First-principles data

According to TASK, tetragonal MgTeO4 [No. 82] (on the lattice of MgSeO4) has a theoretical minimum direct band gap of 5.013 eV.

At the DD-r2SCANH level, CsSrP [P4/nmm] shows a theoretical minimum direct band gap of 2.547 eV.

At the GW (G₀W₀@r2SCAN) level, monoclinic Ga2HgS2Se2 [No. 5] (at 2 GPa) shows a theoretical minimum direct band gap of 2.462 eV.

According to hybrid DFT (HSE06), InN [F-43m] (-4.5% biaxial strain in the (110) plane) has a theoretical minimum direct band gap of 0.510 eV, a strain-induced change in total energy of 54.16 meV/atom and a mean in-plane stress σ∥ (positive = tensile) of -12.15 GPa. In the lab, unstrained InN (zincblende, F-43m) shows a band gap of 0.61 eV (direct).